Calculated properties

Formula & System & Functional & Remark & Result \\
\hline
α-cristobalite SiO$_2$(101) surface with 4.9 Si-CH$_3$ groups per nm² & F atom (in C4F6; bonded to C; F-C 1.31 Å; one of 3 alike) of reacted hexafluorobutadiene (turned into C5H3F6 (with CH3 from the slab, on Si)), coverage 0.61 per nm² & PBEsol ΔSCF on r2SCAN+rVV10 geometries & not checked against measurements; other products may be lower & F 1s core-level shift relative to F bonded to C in gas-phase C$_4$F$_6$ (heavy-atom neighbor at 1.31 Å) -1.47 eV \\
gas-phase dissociative ionization e⁻ + SiH2(PMe3) → SiH2 + PMe3⁺ + 2 e⁻ & - & PBE0-D3(BJ)//ωB97X-D3(BJ) & not checked against measurements & reaction threshold energy from thermochemistry at 0 K 9.48 eV \\